Calculated properties

At the HSE06 level, V substituting for Sn (site 3 of 3) in Bi2Sn3As6 in Cm (1 in 9) (remark: doubtful: it includes the strain energy of another functional's geometry) shows a ΔE_sub of -0.41 eV. At the GAM level, a Cd-for-Pd substitution (Cd_Pd) (site 2 of 3) in orthorhombic Pd₃Cu₃In₂ in Pmmm, orthorhombic (1 in 12) (remark: doubtful: it includes the strain energy of another functional's geometry) shows a ΔE_sub of 1.50 eV. According to mBEEF, a Se-for-Sb substitution (Se_Sb) (site 1 of 2) in triclinic ordered InP₀.₇₅Sb₀.₂₅ in P1, triclinic (1 in 4) (remark: doubtful: it includes the strain energy of another functional's geometry) has a ΔE_sub of -0.28 eV. According to rVV10, Ga substituting for Si (site 2 of 3) in Si7CGe6 in R3 (1 in 14) (remark: doubtful: it includes the strain energy of another functional's geometry) has a ΔE_sub of 0.20 eV. According to optB88-vdW, a Ga-for-Al substitution (Ga_Al) (next to 6 Al, 2 Pt and 6 Ru) in orthorhombic Ru₃PtAl₄ in Pmmm, orthorhombic (1 in 16) (remark: doubtful: it includes the strain energy of another functional's geometry) has a ΔE_sub of 0.93 eV. At the r2SCAN level, a P-for-O substitution (P_O) (4-fold site) in perovskite YGaO₃ (1 in 24) shows a ΔE_sub of 8.13 eV. At the HSE06 level, an I-for-Se substitution (I_Se) (next to 6 Pb) in monoclinic Pb₃Sn₂S₃Se₂ in Cm, monoclinic (1 in 6) (remark: doubtful: it includes the strain energy of another functional's geometry) shows a ΔE_sub of 0.83 eV. According to PBEsol, a Sb-for-Bi substitution (Sb_Bi) in tetragonal Ca₂BiO₄ in I4₁/amd, tetragonal (1 in 4) has a ΔE_sub of -1.82 eV. According to PBEsol, Sb substituting for Zn in chalcopyrite ZnSiP2 in I-42d (1 in 10) has a ΔE_sub of 3.30 eV. At the PBEsol level, a Br-for-Se substitution (Br_Se) in tetragonal ordered CdS₀.₅Se₀.₅ in P-4m2, tetragonal (1 in 8) shows a ΔE_sub of 0.44 eV. At the r2SCAN+rVV10 level, Se substituting for O (next to 2 Cu) in Sr2CuO3 in Immm (1 in 15) (remark: doubtful: it includes the strain energy of another functional's geometry) shows a ΔE_sub of 4.20 eV. At the HSE06 level, an Ag-for-Cu substitution (Ag_Cu) (6-fold site) in rhombohedral Cu₄GaP₁₀ in R3m, rhombohedral (1 in 8) (remark: doubtful: it includes the strain energy of another functional's geometry) shows a ΔE_sub of 0.19 eV. At the N12 level, a Ni-for-Ge substitution (Ni_Ge) in scheelite-type ZrGeO₄ (1 in 4) (remark: doubtful) shows a ΔE_sub of 5.57 eV. At the SevenNet-0 (machine-learned potential) level, Ga substituting for Al (next to 9 Al and 3 Cu) in Ag3Cu2Al3 in R3m (1 in 12) shows a ΔE_sub of 0.27 eV. According to TM, an As-for-Te substitution (As_Te) in NiAs-type MgTe (1 in 24) (remark: doubtful: it includes the strain energy of another functional's geometry) has a ΔE_sub of 1.59 eV. According to BLYP, a Hg-for-Ag substitution (Hg_Ag) in monoclinic La₂Ag₂O₅ in C2/m, monoclinic (1 in 8) (remark: doubtful: it includes the strain energy of another functional's geometry) has a ΔE_sub of -0.33 eV.